| Crystal | Space group | System | Functional | Remark | Result |
|---|---|---|---|---|---|
| a-InGaZnO4 | - | O atom (bonded to 3 In; 3.11 Å from the defect) at an O vacancy holding one H (charge -1; as H on metal; the missing O was bonded to 2 In and 1 Ga; nearest metals Ga at 2.1 Å, Ga at 2.3 Å, In at 2.6 Å, In at 2.8 Å and In at 3.5 Å) | DFT (r2SCAN) | not checked against measurements; a learned potential made the glass; it may ionize in a larger cell; metals trap two of the electrons, and in HSE06 such forms are almost never as stable as charge +1; without the cell's charged background, about 0.2 eV higher per unit of positive charge; with the core hole its sign may differ | ΔE_B(O 1s, initial state) with respect to the pristine-film O average -0.64 eV; initial-state O 1s core-level binding energy shift relative to the same atom in the defect-free structure 0.24 eV |
| beta-Ga2O3 | - | Ti dopant on a Ga site (TiGa), direction-averaged, octahedral Ga position, defect charge +1, carrier scattering of phonons omitted | PBEsol (partly with r2SCAN force constants) + T-matrix and Boltzmann transport | the same calculation in r2SCAN missed its lab check on dopants that give free carriers; the defect's scattering is probably a little low; the change in the bonds probably reaches beyond the atoms calculated | κ_lat(300 K) at a defect concentration of 1×10¹⁷ cm⁻³ 17.0 W m-1 K-1; k_L (300 K, defect conc. 1e18 cm⁻³) 17.0 W m-1 K-1; phonon thermal conductivity at 300 K and a defect density of 1 × 10¹⁹ cm⁻³ 16.9 W m-1 K-1; k_ph (300 K, defect conc. 1e20 cm⁻³) 16.2 W m-1 K-1; lattice thermal conductivity (LTC) with 1 × 10^21 defects/cm^3 at T = 300 K 12.6 W m-1 K-1 |
| HfCp2Me2 adsorbed on bare RuO2(110) | - | coverage 0.85 per nm², intact | r2SCAN+rVV10 | this method missed its lab check; the slab's magnetism is unchecked; the slab's magnetism is probably much exaggerated; at best metastable, as a reacted form is lower in r2SCAN+rVV10 | adsorption energy, defined as E(adsorbate/surface) − E(surface) − E(free adsorbate) -2.26 eV |
| Al2O3(0001) (α phase, clean surface) | - | ordered monolayer of the amine C4H11N (R-NH2 → RNH2*, R = butyl), molecules packed at 3.41 per nm², 2 to a cell | rev-vdW-DF2 | this kind of calculation missed its lab check; such changes were mostly too negative | work function change upon coating (vacuum level shift, no band bending) -2.27 eV |
| BiPd2O4 | P-1 | structure optimized with r2SCAN, axes chosen so that c > b > a | LAK + Boltzmann transport with a constant mean free path | the same calculation in r2SCAN missed its lab check; it has a gap, or nearly one, in some functional, so may be no metal; so anisotropic that a polycrystal's value can lie far from the mean | n_H(295 K) from the magnitude of the mean Hall coefficient 0.178 ×10²² cm⁻³; ratio of Hall mobility to mean free path (in nm) at 295 K 3.78 cm² V⁻¹ s⁻¹ |
| Zn-Si co-doped wurtzite AlN with 8.33% Zn and 8.33% Si on the cation sites | - | (0001) film, in-plane biaxial strain +1%, a single quasi-random Al40Zn4Si4N48 configuration | DFT (PBEsol) | not checked against measurements | √(C_33^D/ρ) 10.11 km s⁻¹ |
| aqueous [RhCl6]³⁻ | - | octahedral, singlet | B3LYP-D4/C-PCM with no outer waters | - | Rh–Cl bond distance 2.416 Å |
| antipolar orthorhombic (Pbca) HfO2 with Al on 6.25% of the cation sites and compensating vacancies on 1.56% of the O sites | - | clamped to the polar phase's (001) plane at 0% biaxial strain, in its own lowest orientation, one quasi-random Hf30Al2O63 cell | HSE06 on r2SCAN+rVV10 geometries | not checked against measurements | top of the occupied states relative to that of the polar orthorhombic Pca2_1 film, anion-aligned 0.07 eV; conduction band minimum relative to that of the polar Pca21 film (aligned at the anions) 0.02 eV |
| an adatom of Ni on free-standing monolayer GaSe | - | - | r2SCAN+rVV10+SOC | the same atoms are lower as another defect; such values missed their lab check | (-1/-2) charge transition level above the VBM 2.82 eV; (-1/-2) charge transition level below the CBM -0.25 eV; (-1/-2) charge transition level relative to the vacuum level -3.24 eV |
| a Si dangling bond (backed by two Ge and one O) near the interface of HfO2/SiO2 on Si0.75Ge0.25(001) strained to Si | - | 0.4 Å into the Si0.75Ge0.25 from interface 4, the lower (001) face of Si0.75Ge0.25 against SiO2, total charge 0, reaction: Si-H + H2O → Si-OH + H2 | HSE06 + transition-state theory with a kT/h prefactor | one path at one site in one model; the molecule starts bonded to another atom; more than one step, with one saddle converged; not checked against measurements | base-10 logarithm of the zero-point-corrected forward rate in s⁻¹ at 125 °C -16.0; base-10 logarithm of the zero-point-corrected forward rate in s⁻¹ at 400 °C -3.9 |
| the reaction C2H2* → 2 CH* on Ru(0001) precovered with 3.9 O per nm² | - | 1.02 nm² cell | RPBE//rev-vdW-DF2 | any barrier to entering the layer is left out | TS energy vs. gas-phase reactant -0.98 eV |
| periodic bulk crystal of PbF2 | Fm-3m | etch reaction PbF2(s) + CH3OH(g) → PbF(OCH3)(g) + HF(g) | ωB97M-V//r2SCAN+rVV10 | only r2SCAN+rVV10 has a lab check's verdict | net reaction energy per atom removed 2.98 eV |
| amorphous multicomponent oxide with In, Ga and Zn cations in a mole ratio of 4:2:3 | - | O atom (bonded to 1 Ga and 2 Zn; 3.97 Å from the defect) at interstitial H (charge -1; as H on metal; nearest metals Zn at 1.8 Å, In at 1.9 Å, Zn at 3.0 Å, Zn at 3.1 Å and In at 3.2 Å) | DFT (r2SCAN) | not checked against measurements; a learned potential made the glass; usually not the lowest form at this charge; without the cell's charged background, about 0.2 eV higher per unit of positive charge; with the core hole its sign may differ | ΔE_B(O 1s, initial state) with respect to the pristine-film O average -0.43 eV; initial-state O 1s core-level binding energy shift relative to the same atom in the defect-free structure -0.15 eV |
| gaseous OtBu | - | name: tert-butoxyl radical | ωB97M-V//ωB97X-D3(BJ) | - | energy change on relaxation and rearrangement of the cation after vertical ionization -4.00 eV; negative-ion energy change on relaxing from the neutral's geometry -0.18 eV |
| α-cristobalite SiO2(101) with 4.9 single silanols per nm² | - | etch step (*NH)2(*O)SiF + HF(g) + HF(g) → (*NH)(*O)SiF2···*NH2 + HF(g) (HF adding across the Si-N back bond, with a second HF as the proton's relay; NH in place of two of the site's O neighbours), 1.63 nm² cell | RPBE//r2SCAN+rVV10 | r2SCAN+rVV10 missed its lab check on barriers; a better way to the gas may need less; a higher saddle may lie on the way; the saddle covers only a later part of the step | overall barrier height with desorption, max(E_j − E_i) for state j after state i 0.51 eV |
| rutile TiO2 | P42/mnm | Cu on Ti's site, charge +2, spin 5/2, about C1 symmetry, nucleus: O with 3 Ti at 1.91 to 2.00 Å, 3.51 Å from the atom with the most spin, mean of 2 alike | hybrid DFT (HSE06) | a lower, rearranged state exists | ¹⁷O principal hyperfine coupling constant (smallest in magnitude) -0.22 MHz; ¹⁷O A-tensor eigenvalue of intermediate magnitude -0.43 MHz; largest-magnitude principal value of the ¹⁷O hyperfine tensor -3.31 MHz; core-polarization contribution to the ¹⁷O isotropic hyperfine coupling constant 0.84 MHz |
| gas-phase reaction SiMe3Br → SiMe2Br + Me | - | - | a collision-limit estimate on CCSD(T)//PBE0-D3(BJ) | not checked against measurements | upper-limit estimate of log10(k_∞ / s⁻¹) at T = 200 °C -23.3; upper-limit estimate of log10(k_∞ / s⁻¹) at T = 300 °C -15.9; upper-limit estimate of log10(k_∞ / s⁻¹) at T = 400 °C -10.8 |
| gas-phase reaction BMe3 + H2O → BMe2(OH) + CH4 | - | - | PBE0-D3(BJ) | - | ΔrH(298 K) -131.0 kJ/mol; entropy of reaction, ΔS_rxn (T = 298 K, P = 1 bar) -13 J/(mol K) |
| gas-phase reaction PbI4 → PbI3 + I | - | - | a collision-limit estimate on r2SCAN-D4//PBE0-D3(BJ) | not checked against measurements | upper-limit estimate of log10(k_∞ / s⁻¹) at T = 200 °C 2.8; upper-limit estimate of log10(k_∞ / s⁻¹) at T = 300 °C 5.5; upper-limit estimate of log10(k_∞ / s⁻¹) at T = 400 °C 7.3 |
| non-crystalline In-Zn oxide of metal composition In:Zn = 1:1 | - | O atom (neighbours Zn at 1.99 Å (which has 3 O), In at 2.08 Å (5 O), In at 2.11 Å (5 O), Zn at 2.42 Å (4 O); 2.39 Å from the defect) at an O vacancy (charge 0; the missing O was bonded to 1 In and 3 Zn; nearest metals Zn at 1.5 Å, Zn at 1.7 Å, Zn at 1.7 Å, Zn at 2.7 Å and In at 3.0 Å), convolved with a 1 eV broadening function, energies calibrated on the observed peak of ZnO | r2SCAN with half a core hole | such values missed their lab check; a learned potential made the glass; it may ionize in a larger cell; includes a lasting rearrangement of the glass | O K-edge onset energy (σ = 0.25 Mb) 530.86 eV; center of gravity of the O K-edge absorption from 528 to 548 eV 538.21 eV; 1st peak energy in O K-XANES (of 2 peaks) 534.7 eV; O K-edge absorption peak energy (2nd of 2 peaks) 541.7 eV |
| gaseous AuMe2⁺ | - | singlet, cation of: dimethylgold | ωB97X-D3(BJ) | - | Hirshfeld partial charge on gold 0.67 e; Hirshfeld charge q(CH3) of each methyl ligand 0.17 e |
| CH2CC* → CHCC* + H* on Ir(211) | - | - | optB88-vdW//rev-vdW-DF2 | the same calculation in rev-vdW-DF2 missed its lab check | reaction barrier measured from the adsorbed reactant 1.24 eV |
| amorphous SiO2 with a monoclinic HfO2(001) overlayer | - | O atom (bonded to 1 Si at 1.71 Å and 2 Hf at 2.10 to 2.12 Å; 2.1 Å from the defect's centre; 0.5 Å into the monoclinic HfO2 from the interface) at an O vacancy (charge +2; 2.6 Å into the monoclinic HfO2 from the interface) in a stack | PBEsol ΔSCF on HSE06 geometries | atoms' shifts narrowly missed their lab check; one small model of the interface | O 1s binding energy shift with respect to the same atom without the defect 1.25 eV; initial-state O 1s binding energy shift relative to the same atom in the defect-free structure 1.36 eV; ΔE_B^final(O 1s), screening term only, vs. the same atom without the defect -0.11 eV |
| Ti | P6_3/mmc | nitrogen atoms inserted at random interstitial positions, concentration of 3.1 per 100 host sites, no thermal vibrations, isotropic average | LDA + Kubo-Greenwood on PBEsol geometries | not checked against measurements; the extrapolation to zero broadening is over 20% unsure; may be somewhat high, as the method gives the perfect crystal a resistivity too | electrical resistivity in the T → 0 limit 35.7 uOhm cm; residual resistivity per unit defect concentration 11 μΩ cm per % of sites |